HNMe2 adsorbed on bare TiN(111), ending in Ti, molecular adsorbate, areal density 1.08 nm⁻² / vdW-DF2 (remark: at best metastable, as a reacted form is lower in r2SCAN+rVV10) / shortest bond from adsorbate N to surface Ti 2.38 angstrom
MeNH2 adsorbed on bare anatase TiO2(101), molecular adsorbate, areal density 0.86 nm⁻² / r²SCAN+rVV10 / shortest bond from adsorbate N to surface Ti 2.25 angstrom / largest C-N bond length change, adsorbed minus free molecule 0.012 angstrom / largest N-H bond length change, adsorbed minus free molecule 0.007 angstrom / largest C-H bond length change, adsorbed minus free molecule -0.006 angstrom